formula, symmetry, functional, softest optical mode frequency at q = 0 (negative if unstable) [cm⁻¹]
Ni2Cu7, P-31m, EAM (force field), 96.47
SnGe4Te5, Cm, PET-OMat-S (machine-learned potential), 38.17
La5PAs4, Immm, PET-OMat-S (machine-learned potential), 61.49
ZrAl2Si, I4/mmm, PET-OMat-S (machine-learned potential), 132.6
Na2Tl3Br5, C2/m, GGA-PBEsol, 29.42
Sn2InSbSe5, Cmc21, r²SCAN+rVV10, 22.90
Nb2Co2GaSb, I-42d, GGA-PBEsol, 114.3
Ni5Zn2As, I4/mmm, PET-OMat-S (machine-learned potential), 119.8
Hf6CoPd2, Amm2, PET-OMat-S (machine-learned potential), 46.79
Ti3InS6, R-3, GGA-PBEsol, 56.66
RbLiZnO2, C2/m, SevenNet-0 (machine-learned potential), 43.93
InGa3TeSe3, Cm, MACE-MPA-0+D3(BJ) (machine-learned potential), 45.85